Sr2YFeO5 (strontium yttrium iron oxide) in Cmc2_1 / r2SCAN+U / gap slope with pressure -16.1 meV/GPa / calculated gap slope with log volume 1.50 eV / calculated least direct gap slope with log volume 1.50 eV / log moment slope with log volume 0.04 / hydrostatic bulk modulus 92.8 GPa
cesium chlorate in R3m / r2SCAN / gap slope with pressure -78.8 meV/GPa / calculated gap slope with log volume 1.38 eV / calculated least direct gap slope with log volume 1.38 eV / hydrostatic bulk modulus 17.5 GPa
Ca2TiVO6 (calcium titanium vanadium oxide) in P2_1/c / r2SCAN+U / gap slope with pressure -12.6 meV/GPa / calculated gap slope with log volume 2.39 eV / calculated least direct gap slope with log volume 0.92 eV / log moment slope with log volume 0.40 / hydrostatic bulk modulus 190 GPa
Ba2 O5 Te2 in Pm / r2SCAN / gap slope with pressure -39.4 meV/GPa / calculated gap slope with log volume 1.72 eV / calculated least direct gap slope with log volume 0.94 eV / hydrostatic bulk modulus 43.7 GPa
Sr2LaInSe5 (strontium lanthanum indium selenide) in Cmc2_1 / r2SCAN+rVV10 / gap slope with pressure 4.3 meV/GPa / calculated gap slope with log volume -0.17 eV / calculated least direct gap slope with log volume -0.17 eV / hydrostatic bulk modulus 38.9 GPa
sodium hexafluoromanganate(III) in P2_1/c / r2SCAN+U / gap slope with pressure -15.3 meV/GPa / calculated gap slope with log volume 0.79 eV / calculated least direct gap slope with log volume 0.78 eV / log moment slope with log volume 0.05 / hydrostatic bulk modulus 51.8 GPa
Ba3LaScS6 in R-3c / r2SCAN+rVV10 / gap slope with pressure -15.7 meV/GPa / calculated gap slope with log volume 0.84 eV / calculated least direct gap slope with log volume 1.03 eV / hydrostatic bulk modulus 53.5 GPa
Co1 Cu2 O5 Si1 in C2/m / r2SCAN+U / gap slope with pressure 1.3 meV/GPa / calculated gap slope with log volume -0.15 eV / calculated least direct gap slope with log volume -0.11 eV / log moment slope with log volume 0.07 / hydrostatic bulk modulus 117 GPa
Al2 Cu2 Se3 Te1 in C2 / r2SCAN / gap slope with pressure 52.7 meV/GPa / calculated gap slope with log volume -3.52 eV / calculated least direct gap slope with log volume -3.52 eV / hydrostatic bulk modulus 66.9 GPa
LaCuO3 in R-3c / r2SCAN / gap slope with pressure -3.3 meV/GPa / calculated gap slope with log volume 0.58 eV / calculated least direct gap slope with log volume -0.86 eV / log moment slope with log volume 0.62 / hydrostatic bulk modulus 175 GPa
LiGeTe2 in P-1 / r2SCAN+rVV10 / gap slope with pressure -90.3 meV/GPa / calculated gap slope with log volume 1.94 eV / calculated least direct gap slope with log volume -0.32 eV / hydrostatic bulk modulus 21.5 GPa
SrBiO2(NO3) in Cm / r2SCAN / gap slope with pressure -80.2 meV/GPa / calculated gap slope with log volume 3.76 eV / calculated least direct gap slope with log volume 3.39 eV / hydrostatic bulk modulus 46.8 GPa